First-principles data

LDA predicts that Ca-doped rock-salt MgO (2 Ca replacing Mg in 16 formula units) (disorder modeled by one quasirandom supercell at zero stress) (remark: not checked against measurements) has an energy relative to 0.875 rock-salt MgO + 0.125 rock-salt CaO of 93.1 meV per formula unit.

B3LYP-D4/C-PCM gives the first transition state in the aqueous cleavage of the Si-O bond of SiF3-OB(OH)3⁻ (a cluster model of borosilicate glass) by H3PO4 (3 further explicit waters, etchant at 1 mol/L, associative path; at this point: Si-O forms) a length of the Si–O bond to the leaving group of 1.592 Å, a magnitude of the unstable-mode frequency of 170 cm-1, a Si···O distance for the bond being formed of 2.219 Å and an angle between the forming bond and the leaving-group bond of 87 °.

ωB97X-D3(BJ) predicts that gaseous PBr⁺ (doublet, cation of: phosphorus monobromide) has a P–Br distance of 2.042 Å.

HISS gives the nitrogen-on-oxygen substitutional defect in amorphous indium-gallium-zinc oxide (In:Ga:Zn molar ratio of 3:1:1) (O position with first-shell Zn at 1.91, 1.94 Å and In at 2.10 Å in the undefected host, E$_F$ at the CB minimum, (1/2)N$_2$ and (1/2)O$_2$ as energy references) (remark: a learned potential made the glass; not checked against measurements, and a related check on crystals missed; a single hole may be bound too weakly; one site in one model; may include the glass's own relaxation) a formation energy at charge 0 of 4.44 eV.